Computed values

With CCSD(T) with a fixed core hole on r2SCAN+rVV10 geometries, we obtain for a B atom (bonded to 4 H and B; one of 2 alike) of gaseous diborane (B2H6) (isolated molecule) a B 1s chemical shift referenced to the boron atom bonded to 3 Cl in the free BCl3 molecule of -3.26 eV. Calculations on the crystal surface cut parallel to the (0 1 -1 11) plane of Ti (P6_3/mmc, No. 194) (unreconstructed, vicinal to (0001)) with DFT-PBEsol (remark: not checked against measurements) yield a work function Φ of 4.15 eV. Calculations on a bilayer of MoSSe (Se-Mo-S from the bottom) on MoSSe (S-Mo-Se from the bottom) sliding from AbA BcB to AbA CaC stacking (at -2% biaxial strain, sites lettered from the bottom, anions in capitals) with DFT (LDA) (remark: not checked against measurements) yield a C11 component of the monolayer's 2D stiffness tensor of 157.3 N/m and a C12 component of the monolayer's 2D stiffness tensor of 32.6 N/m. Calculations on the band of the antisymmetric Mo-Cl stretch of Cl bonded to Hf and Mo (one mode per cell) at the reacting site after the step O-H* + MoOCl4 → O-MoOCl3* + HCl on hydroxylated m-HfO2(-111) with 2.3 terminal and 2.3 bridging OH groups per nm² (1.3 nm² cell) with r2SCAN+rVV10 (remark: other bonds also changed, which the equation doesn't show; the product may have lower forms) yield a mean bond distance of the stretching bonds of 2.359 Å and a Cartesian interatomic force constant along the bond of 8.5 eV/Å². With HSE06 on r2SCAN geometries, we obtain for an In atom (bonded to 5 O at 2.10 to 2.16 Å) in amorphous In-Zn mixed oxide with a molar In-to-Zn ratio of 2:1 (defect-free, quenched sample 4) (remark: such values missed their lab check, which had only other elements; a learned potential made the glass) a C_Q(¹¹⁵In) of 153 MHz. With HSE06 on r2SCAN geometries, we obtain for an H atom (neighbours Ga at 1.63 Å (which has 4 O), In at 1.94 Å (5 O), Zn at 2.20 Å (3 O); nearest O at 2.39 and 2.39 Å) at an O vacancy holding one H (charge -1; as H on metal; the missing O was bonded to 1 In, 1 Ga and 2 Zn; nearest metals Zn at 1.6 Å, Zn at 1.8 Å, Ga at 2.2 Å, In at 2.3 Å and Zn at 2.6 Å) in amorphous phase of In-Ga-Zn-O with 1:3:6 cation stoichiometry (remark: such values missed their lab check, which had only other elements; a learned potential made the glass; it may ionize in a larger cell; metals trap two of the electrons, and in HSE06 such forms are almost never as stable as charge +1) a C_Q (e²qQ/h) of ²H of 0.058 MHz and an asymmetry parameter of the nuclear quadrupole interaction of 0.68. With r2SCAN+rVV10, we obtain for H2 adsorbed on α-cristobalite SiO2(101) with 4.9 F per nm² (coverage 0.61 per nm², intact) a min. nonbonded d(H···O), H in adsorbate, O in surface of 2.89 Å and a largest change in H–H bond distance upon adsorption of 0.002 Å. Calculations on the elementary step CH3OH* → CH3O* + H* on CH2CHCH2-covered Ir(211) with 1.8 preadsorbed CH2CHCH2 per nm² (1.09 nm² cell) with harmonic transition-state theory on optB88-vdW//rev-vdW-DF2 (remark: the same calculation in rev-vdW-DF2 missed its lab check on clean surfaces' barriers) yield a log₁₀ of the forward rate constant k_f (s⁻¹) at 200 °C of 9.7, a log₁₀ of the forward rate constant k_f (s⁻¹) at 300 °C of 10.2, a log₁₀ of the forward rate constant k_f (s⁻¹) at 400 °C of 10.6 and a log10 of the site-normalized backward rate constant in s⁻¹ at unit coverages, 300 °C of 2.9. Calculations on the reaction Mo((CH3)3CN)2(N(CH3)2)2* → Mo((CH3)3CN)2(CH3NCH2)(N(CH3)2)* + H* on Si-terminated tetragonal MoSi2(112) precovered with 2.4 N(CH3)2 per nm² (1.65 nm² cell) with r2SCAN+rVV10//rev-vdW-DF2 (remark: the same calculation in rev-vdW-DF2 missed its lab check on clean surfaces' barriers; it binds differently on the clean surface) yield a difference in gas-referenced transition-state energy between the covered and clean surfaces (covered − clean) of 1.21 eV. Calculations on Y migration by the vacancy mechanism in PtAl2 (Fm-3m) (on Al's site, paired with a vacancy of Al) with DFT-r2SCAN yield a QTAIM charge of Y in the ground-state configuration of 1.76 e, a local magnetic moment on Y in the most stable configuration of 0 μ_B, a relaxation volume Ω_rel of the lowest-energy state of 6.7 Å³, a shortest Y–Pt interatomic distance in the most stable configuration of 2.67 Å and a shortest Y–Al interatomic distance in the most stable configuration of 3.13 Å. Calculations on the elementary step Cu(acac)2* → Cu(acac)* + acac* on Al-terminated θ-CuAl2(001) with 1.6 CH3CH(CH2)CH3 nm⁻² preadsorbed (1.83 nm² cell, acac: acetylacetonate) with RPBE//rev-vdW-DF2 (remark: the surface itself rearranges; counts from the reactant's rearranged layer) yield an apparent activation barrier, referenced to the gas-phase reactant of -2.03 eV. With HSE06 on r2SCAN geometries, we obtain for an O atom (bonded to 3 In and 1 Ga at 1.95 to 2.20 Å) in amorphous phase of In-Ga-Zn-O with 10:1:1 cation stoichiometry (defect-free, quenched sample 6) (remark: such values missed their lab check; a learned potential made the glass) a ¹⁷O quadrupolar coupling constant C_Q of 3.56 MHz. Calculations on Si–O bond cleavage in the borosilicate glass cluster model Si(OH)3–OB(OH)3⁻ by aqueous H2PO4⁻ (3 further explicit waters, etchant at 1 mol/L, associative path) with LC-ωPBE-D3(BJ)/SMD//B3LYP-D4 (remark: this method missed its lab check; the change with temperature is unreliable; continuum solvation is poor at so high a charge) yield a base-10 logarithm of the per-bond Eyring rate in s⁻¹ at 80 °C and an etchant concentration of 1 mol L⁻¹ of 4.4 and a base-10 logarithm of the per-bond Eyring rate in s⁻¹ at 160 °C and an etchant concentration of 1 mol L⁻¹ of 3.9. Calculations on an O atom (bonded to 3 In and 1 Zn; 2.85 Å from the defect) at interstitial H (charge -1; as a hydroxyl; nearest metals In at 2.4 Å, Zn at 2.5 Å, In at 2.7 Å, In at 2.9 Å and In at 2.9 Å) in amorphous In-Zn mixed oxide with a molar In-to-Zn ratio of 5:1 with HSE06 on r2SCAN geometries (remark: such values missed their lab check; a learned potential made the glass; it may ionize in a larger cell; metals trap two of the electrons, and in HSE06 such forms are almost never as stable as charge +1) yield a ¹⁷O quadrupolar coupling constant C_Q of 2.95 MHz. Calculations on an O atom (bonded to 2 Ga and 1 Zn; 2.91 Å from the defect) at an O vacancy (charge +2; the missing O was bonded to 3 Ga; nearest metals Ga at 2.3 Å, Ga at 2.3 Å, Ga at 2.9 Å, Zn at 3.0 Å and Ga at 3.0 Å) in amorphous phase of In-Ga-Zn-O with 1:4:1 cation stoichiometry with HSE06 on r2SCAN geometries (remark: such values missed their lab check; a learned potential made the glass; includes a lasting rearrangement of the glass) yield a ¹⁷O quadrupolar coupling constant C_Q of 5.56 MHz. Calculations on Au on Ti's site in TiB2 (P6/mmm) (rich limits set by the pure elements or spontaneous vacancies, ignoring other compounds) with optB86b-vdW on r2SCAN geometries (remark: not checked against measurements; may not be converged with the cell's size) yield a solution energy of Au under Ti-rich conditions, relative to bulk Au of 7.44 eV and a solution energy of Au under B-rich conditions, relative to bulk Au of 4.15 eV.